{"formula": "A-type praseodymium sesquioxide", "sg": "P-3m1", "xc": "DFT (r2SCAN)", "high-frequency dielectric constant ε_∞": 4.42, "ε_ionic": 16.4, "refractive index": 2.10, "Δn": 0.034, "sub-bandgap reflectance": 0.126, "electronic dipole polarizability [Å³ per formula unit]": 10.2}
{"formula": "TiOsP", "sg": "P-62m", "xc": "PBEsol + spin-orbit coupling", "intrinsic resistivity at 300 K [uOhm cm]": 190.0}